compound; case; theory; remark; energy change on moving the defect from bulk WSi2 to the boundary (negative if energetically favourable) [eV]
diffusion of the pair of substitutional Cu and a vacancy on Si sites along the coincidence interface of tetragonal WSi2(110) with Ti-terminated TiN(111); 4:9 heterointerface supercell, azimuthal angle 0.2°, misfit strain of 1.2% and 0.4% accommodated in TiN; RPBE; "the same calculation in r2SCAN missed its lab check; an idealized interface"; -0.47
diffusion of the pair of substitutional Zr and a vacancy on Si sites along the (114)[1-10] symmetric tilt grain boundary in C11b WSi2; -; RPBE; "not checked against measurements; may be too low, as the bulk's cell is small"; -4.07